A substitutional Hg impurity in C [No. 227] (charge 0, spin 1, about C2v symmetry, nucleus: C with 4 C at 1.53 to 1.58 Å, 3.8 Å from the atom with the most spin, mean of 2 alike) was studied in PBEsol on HSE06 geometries, where its isotropic ¹³C hyperfine coupling a equals 5.79 MHz, its axial ¹³C hyperfine coupling b (A∥ = a + 2b) equals 0.54 MHz and its net spin on the atom (in its Voronoi cell) equals 0.010 electrons.
A defect pair of a Cl-for-C substitution and a vanadium-for-Si substitution in 4H-SiC (4H polytype, charge +2, spin 1, on the quasi-cubic site of C and the quasi-cubic site of Si, about C3v symmetry, nucleus: C with 4 Si at 1.87 to 1.89 Å, 4.02 Å from the atom with the most spin, mean of 6 alike) was studied in PBEsol on HSE06 geometries, where its isotropic ¹³C hyperfine coupling a equals 4.52 MHz, its axial ¹³C hyperfine coupling b (A∥ = a + 2b) equals 0.58 MHz and its net spin on the atom (in its Voronoi cell) equals 0.009 electrons.